Calculated properties

r2SCAN+rVV10 run on monoclinic AgCdHgTe3 (C2/m, No. 12) finished: computed band gap E_g = 0.00 eV
DFT-r2SCAN run on orthorhombic Ge2Pt (Pnnm, No. 58), species: O2 Si finished: negative of the reaction energy for O2 uptake = 5.42 eV per molecule, first-step gravimetric O2 capacity = 4.7 %, −ΔE_rxn with Si(s) = 0.34 eV per Si atom, first-step silicon uptake by weight of starting material = 8.3 %
DFT-PBEsol run on orthorhombic CoCu2La2 (Cmcm, No. 63), (010) surface, no spin finished: specific surface energy = 0.72 J/m²
DFT-r2SCAN run on monoclinic Cs2Mg2O12PtSb2Ti (P2, No. 3) finished: density ρ = 5.33 g/cc, energy relative to the most stable decomposition products = 24 meV atom⁻¹, cohesive energy E_c = 4.77 eV/atom